Simulation summary

Task: estimate the DFT-r2SCAN result for Nb4InB2P (P-6m2, hexagonal).
Answer: density of states within about 0.2 eV of the Fermi level 0.230 states/eV per atom

Task: estimate the WC result for Ti3Mo2Zn (Cmmm, orthorhombic).
Answer: density of states within about 0.2 eV of the Fermi level 0.912 states/eV per atom

Q: What does DFT-PBEsol give for Sc2AuZnSi2 (P-6m2, hexagonal) (in the La2AuZnSi2 lattice)?
A: The density of states within about 0.2 eV of the Fermi level is 0.720 states/eV per atom.

Task: estimate the DFT-HSE06 result for NbV3Ni2 (Fmm2, orthorhombic).
Answer: density of states within about 0.2 eV of the Fermi level 0.769 states/eV per atom